Calculated properties

DFT-r2SCAN gives an O atom (bonded to 1 In, 1 Ga and 2 Zn; 3.50 Å from the defect) at interstitial H (charge +1; as a hydroxyl; nearest metals Zn at 2.4 Å, Zn at 2.5 Å, In at 2.6 Å, Ga at 2.9 Å and In at 3.0 Å) in amorphous InGaZnO4 quenched at 3 K/ps (remark: such values missed their lab check; a learned potential made the glass; includes a lasting rearrangement of the glass) a NQCC C_Q for ¹⁷O of 4.04 MHz and a η (EFG) of 0.40.